Calculated properties

MgFeCo$_2$ [P4/mmm]
functional: PBE
formation energy: 0.04 eV per atom